DFT results

With GGA-PBEsol, we obtain for the neutral point defect Mo_{W} in trigonal WMo5N3 (tungsten molybdenum nitride) (P3m1) (simulation box of 36 atoms) a density of states within about 0.4 eV of the Fermi level of 0.574 states/eV per atom.
Calculations on a (010) slab of orthorhombic HgZn2Te3 (mercury zinc telluride) (Imm2) (slab thickness = 6.6 Å) with HISS+SOC yield an electron affinity of 3.4 eV.
Calculations on Pd7SeTe8 (P3m1) (close pair) with r2SCAN-L (remark: doubtful: it includes the strain energy of another functional's geometry) yield an interaction energy of the pair (negative for attraction) of -0.186 eV.
Calculations on Bi incorporated on the Al sublattice (6-fold site) in δ-Al<sub>3</sub>Ni<sub>2</sub> (1/18 substitution) with LDA yield a density of states within about 0.4 eV of the Fermi level of 0.274 states/eV per atom.
Calculations on the (110) surface of RuSn4 (Ccce) (11.0 Å film) with GGA-PBEsol yield a surface energy of 0.9 J/m2.
Calculations on rhombohedral SrBiO3 (strontium bismuth oxide) (R3) with GGA-PBEsol yield a lattice constant a of 5.992 Å, a lattice constant c of 15.77 Å, a density of 7.000 g/cm³, a mean distance to the nearest neighbour of 2.224 Å and a mean distance from Bi to its 6 nearest neighbours of 2.259 Å.
With HSE, we obtain for the point defect Al_{Zn} in monoclinic ZnTiSiO5 (Cc) (1-in-4 replacement) a theoretical widest gap near the Fermi level of 3.010 eV, a theoretical gap between filled and empty levels of 1.893 eV, a net spin moment of the cell of 1 μB and a largest spin moment on one atom of 0.732 μB.
Calculations on the point defect Pd_{Ni} in orthorhombic intermetallic Ir2NiCu2Al3 (Cmm2) (1-in-4 replacement) with HSE yield a density of states within about 0.4 eV of the Fermi level of 0.321 states/eV per atom.
Calculations on tetragonal intermetallic Ti5Ru4Rh (110) (P4/mmm) (slab thickness = 6.5 Å) with HSE12 (remark: doubtful: it includes the strain energy of another functional's geometry) yield a surface energy of 2.9 J/m2.
Calculations on a (100)-oriented film of KAuBr3 (potassium gold bromide) (roughly 11 angstroms thick, using the ordered phase's crystallographic axes) with HSE yield a theoretical smallest direct gap of 0.887 eV.
With HSE, we obtain for Na substituting for Sn in L12 Ni3Sn (Pm-3m) (1 in 8) a density of states within about 0.4 eV of the Fermi level of 0.317 states/eV per atom, a spin polarisation near the Fermi level of -0.75 %, a net spin moment of the cell of 6.546 μB and a largest spin moment on one atom of 0.412 μB.
Calculations on the neutral point defect v_{Zr} (next to 3 C and 3 N) in hexagonal Zr3NbC2N2 (P-6m2) (pure-element reservoirs, 32-atom supercell) with r2SCAN+D3(BJ) yield a formation energy of 5.9 eV.
With GGA-PBEsol, we obtain for a neutral Rh-on-Zn antisite in RhPt2Zn4 (I4/mmm) (28-atom cell, from the pure elements) a formation energy of 1.6 eV.
With HSE06+D3, we obtain for a 2D slab of monoclinic Hf2ZrSe4Te2 (Cm) (2L) a theoretical band gap of 0.5 eV.
With rev-vdW-DF2, we obtain for Bi substituting for Ir in LaIrSiN (P4/nmm) (1 in 8) a density of states within about 0.4 eV of the Fermi level of 0.342 states/eV per atom.
Calculations on the (100) surface of VPt3 (P21/m) (9.4 Å film) with r2SCAN+rVV10 yield a surface energy of 2.4 J/m2.